Simulation summary

monoclinic Y2CoIr2Au (C2/m)
functional: PBEsol
enthalpy of formation: -0.59 eV atom⁻¹

W3Ge4 (I4/mmm)
functional: r2SCAN
volume per atom: 15.1 Å^3/atom

triclinic Ag2CuPO4 (P1), -1.6% strain applied along the [001] axis
functional: PBEsol
computed VBM–CBM gap: 0.35 eV

tetragonal BiSbTe (P4/nmm)
functional: LDA
enthalpy of formation: 0.01 eV atom⁻¹